Calculated properties

ordered Cd0.25Zn0.75O in Pm, biaxially strained by +3% in the (001) plane; PBE; longest Cd–X distance (X = first-shell neighbor) 2.247 Å; out-of-plane strain normal to (001) -3.253 %
ordered Cd0.5Hg0.5S in Pmm2, biaxially strained by -2% in the (100) plane; PBE; longest Cd–X distance (X = first-shell neighbor) 2.562 Å; out-of-plane strain normal to (100) 1.976 %
ZnCd2MgO4 in Pm, biaxially strained by -0.8% in the (100) plane; PBEsol; longest Cd–X distance (X = first-shell neighbor) 2.224 Å; out-of-plane strain normal to (100) 1.336 %
CdInGaO4 in Imma, -2.25% biaxial strain in the (100) plane; PBE; longest Cd–X distance (X = first-shell neighbor) 2.191 Å; out-of-plane strain normal to (100) 2.337 %
SnCdAu10 in C2, biaxially strained by +0.75% in the (001) plane; PBEsol; longest Cd–X distance (X = first-shell neighbor) 2.970 Å; out-of-plane strain normal to (001) -0.932 %
Cd3PbSe4 in Cm, biaxially strained by +2.4% in the (100) plane; LDA; longest Cd–X distance (X = first-shell neighbor) 2.812 Å; out-of-plane strain normal to (100) -2.027 %
CdAg2 in Immm, biaxially strained by -2.4% in the (001) plane; PBE; longest Cd–X distance (X = first-shell neighbor) 3.069 Å; out-of-plane strain normal to (001) 3.190 %
Cd4ZrCaSb4 in P2/m, biaxially strained by -1% in the (001) plane; PBEsol; longest Cd–X distance (X = first-shell neighbor) 3.167 Å; out-of-plane strain normal to (001) 1.193 %
CdRbGeAs2 in P-1, uniaxial strain ∥ [100]: -2.4%; PBE; longest Cd–X distance (X = first-shell neighbor) 3.260 Å; average Poisson strain 0.484 %
Mg2Cd3STe4 in Cm, -0.8% uniaxial strain along [010]; PBE; longest Cd–X distance (X = first-shell neighbor) 2.868 Å; average Poisson strain 0.272 %
CdHgSeTe in Pmm2, biaxially strained by -1.5% in the (010) plane; r2SCAN; longest Cd–X distance (X = first-shell neighbor) 2.804 Å; out-of-plane strain normal to (010) 1.462 %
ordered Mg0.2Cd0.8Te in Imm2; PBE; longest Cd–X distance (X = first-shell neighbor) 2.870 Å
Cd6Se5Te in Cm, biaxially strained by +2.25% in the (010) plane; r2SCAN; longest Cd–X distance (X = first-shell neighbor) 2.846 Å; out-of-plane strain normal to (010) -2.291 %
ZnCdCa in Ima2; PBE; longest Cd–X distance (X = first-shell neighbor) 3.521 Å
CoCdB2 in Amm2, at 5 GPa; PBEsol; longest Cd–X distance (X = first-shell neighbor) 2.942 Å; relative change in volume ΔV/V0 -3.349 %
MnCdTe2 in Cm, biaxially strained by +1.5% in the (001) plane; PBEsol; longest Cd–X distance (X = first-shell neighbor) 2.820 Å; out-of-plane strain normal to (001) -1.421 %
Cd3Mg2SeTe4 in Cm, uniaxial strain ∥ [010]: +1.5%; PBE; longest Cd–X distance (X = first-shell neighbor) 2.874 Å; average Poisson strain -0.511 %
CoCd2MgO4 in Cm, uniaxial strain ∥ [001]: -1.5%; PBEsol; longest Cd–X distance (X = first-shell neighbor) 2.242 Å; average Poisson strain 0.652 %
GaAlCdS4 in P2, uniaxial strain ∥ [100]: -1%; PBE; longest Cd–X distance (X = first-shell neighbor) 2.567 Å; average Poisson strain 0.345 %
Sn3CdO4 in Pmm2, at 4.5 GPa; r2SCAN+D3(BJ); longest Cd–X distance (X = first-shell neighbor) 2.322 Å; relative change in volume ΔV/V0 -7.953 %
Zn3Cd2MgO6 in Cm, biaxially strained by +2.4% in the (100) plane; r2SCAN; longest Cd–X distance (X = first-shell neighbor) 2.225 Å; out-of-plane strain normal to (100) -2.930 %
CdZn3S2Te2 in Cmm2, -1% biaxial strain in the (010) plane; r2SCAN; longest Cd–X distance (X = first-shell neighbor) 2.747 Å; out-of-plane strain normal to (010) 0.797 %
CdNaSb in Pnma, biaxially strained by +1.6% in the (001) plane; PBEsol; longest Cd–X distance (X = first-shell neighbor) 2.976 Å; out-of-plane strain normal to (001) -1.316 %
ordered Cd0.5Zn0.5O in Pmc21; PBE; longest Cd–X distance (X = first-shell neighbor) 2.254 Å
Cd3In2SnO8 in Cm, +0.8% biaxial strain in the (010) plane; PBEsol; longest Cd–X distance (X = first-shell neighbor) 2.292 Å; out-of-plane strain normal to (010) -0.959 %
CdPTe3 in C2/m, biaxially strained by +1.2% in the (001) plane; PBE+D3(BJ); longest Cd–X distance (X = first-shell neighbor) 3.031 Å; out-of-plane strain normal to (001) -0.604 %
Mg2Cd2S3Te in Pmmm, at 2 GPa; r2SCAN; longest Cd–X distance (X = first-shell neighbor) 2.872 Å; relative change in volume ΔV/V0 -2.579 %
Cd4ZnTe5 in Imm2, -4.5% biaxial strain in the (001) plane; PBE; longest Cd–X distance (X = first-shell neighbor) 2.850 Å; out-of-plane strain normal to (001) 5.445 %
CdMgZn2Te4 in Pmm2; PBE; longest Cd–X distance (X = first-shell neighbor) 2.847 Å
CdPdHf4 in C2/m, uniaxial strain ∥ [010]: -3%; PBE; longest Cd–X distance (X = first-shell neighbor) 3.247 Å; average Poisson strain 0.994 %
ordered Cd0.75Zn0.25S in Cm, uniaxial strain ∥ [100]: -1.2%; r2SCAN; longest Cd–X distance (X = first-shell neighbor) 2.571 Å; average Poisson strain 0.433 %
Ba3Cd2As4 in C2/m, -2.4% uniaxial strain along [010]; PBE; longest Cd–X distance (X = first-shell neighbor) 2.874 Å; average Poisson strain 0.722 %